Computed values

- HN(CH3)2 adsorbed on Si-terminated TaSi2(10-12): rev-vdW-DF2 smallest bond length between N of the adsorbate and Si of the surface 2.05 Å, maximum C–N bond distance in the adsorbate 1.49 Å
- SiH4 adsorbed on Ru(0001) precovered with 11.8 O per nm², 1.02 nm² cell: rev-vdW-DF2 (remark: this method missed its lab check on clean surfaces; it may split as it lands) adsorbate binding energy (negative = attractive) -0.23 eV